Calculated properties

HSE06 gives Al4Ni2PtIr (space group Cm) a DOS near EF (about ±0.4 eV) of 0.305 states/eV per atom.